Computed values

Formula, System, Theory, Remark, Result
amorphous SiO2 surface with an OH density of 4.1 nm⁻², "reaction Ru(tmm)(CO)3 → Ru(tmm)(CO)2* + CO (Ru(tmm)(CO)3 = tricarbonyl(trimethylenemethane)ruthenium) at a full inhibitor layer of phenol (bound by phenol + OH* → C6H5O* + H2O; 4.1 per nm²), less one molecule per cell,, in-plane cell area 1.45 nm², pressure of the gas 10 Pa", transition-state theory on r²SCAN+rVV10, "not checked against measurements; from a constrained structure, not a true saddle; one patch of a glass that a learned potential made; the constraint may raise the top; the slab has a lower form; with estimated vibrations", log10 of the prefactor of the reaction from the adsorbed state in s⁻¹ at 250 °C 11.9; log10(k/s⁻¹) from the adsorbed state at 250 °C -14.4
"amorphous HfO2 with 6.7 OH per square nanometre, following O-H* + WF6 → O-WF5* + HF", "H2 adsorbed, 1.19 nm² supercell", transition-state theory on ωB97M-V//r²SCAN+rVV10, not checked against measurements; one patch of a glass that a learned potential made; the precursor's own reaction is doubtful, "150 °C rate constant for desorption as the intact molecule, as log10(k/s⁻¹) 12.7; 250 °C rate constant for desorption as the intact molecule, as log10(k/s⁻¹) 12.9; 350 °C rate constant for desorption as the intact molecule, as log10(k/s⁻¹) 13.0; 450 °C rate constant for desorption as the intact molecule, as log10(k/s⁻¹) 13.0"
clean W(110), "MoCl5 adsorbed on a full inhibitor layer of (dimethylamino)dimethyl(3,3,3-trifluoropropyl)silane (bound by SiMe2(C2H4CF3)(NMe2) → SiC6H13NF3* + CH3*; 1.3 per nm²), in-plane cell area 1.48 nm², pressure of the gas 10 Pa", transition-state theory on rev-vdW-DF2//r²SCAN+rVV10, "not checked against measurements; the inhibitors move aside, over an unknown barrier; with estimated vibrations", "log10 of the equilibrium fractional coverage by the intact molecule at 400 °C, ignoring reactions 0.0"
clean Cu(110), "reaction Ru(tmm)(CO)3 → Ru(tmm)(CO)2* + CO* (Ru(tmm)(CO)3 = tricarbonyl(trimethylenemethane)ruthenium), 1.08 nm² supercell", optB88-vdW//r²SCAN+rVV10, not checked against measurements, adsorbed-product state energy with respect to the isolated reactants (with annealing of the surface) -1.38 eV
clean TiN(100) surface, "reaction [C2H3O2]* + Ru(cymene)(chd) → [C2H3O2]Ru(cymene)* + chd (Ru(cymene)(chd) = (1,3-cyclohexadiene)(p-cymene)ruthenium) at a full inhibitor layer of acetic acid (bound by AcOH → C2H3O2* + ½ H2; 5.6 per nm²), less one molecule per cell,, in-plane cell area 1.78 nm², pressure of the gas 10 Pa", transition-state theory on r²SCAN+rVV10, "not checked against measurements; a higher saddle may lie on the way; from a constrained structure, not a true saddle; with estimated vibrations", Arrhenius activation energy for reaction from the adsorbed state (250 °C) 3.79 eV; log10 of the prefactor of the reaction from the adsorbed state in s⁻¹ at 250 °C 12.6; log10(k/s⁻¹) from the adsorbed state at 250 °C -23.9; log10 γ (γ = reaction probability per collision) at 250 °C -33.4
clean Ru(0001), "reaction [C6H17N2Si]* + HfCp2Me2 → Me* + [C6H17N2Si]Hf(C5H5)2Me* (HfCp2Me2 = bis(cyclopentadienyl)dimethylhafnium) at a full inhibitor layer of bis(dimethylamino)dimethylsilane (bound by SiMe2(NMe2)2 → SiC6H17N2* + ½ H2; 1.9 per nm²), 1.57 nm² supercell", optB88-vdW//r²SCAN+rVV10, not checked against measurements, energy change of reaction from isolated reactants to adsorbed products 0.19 eV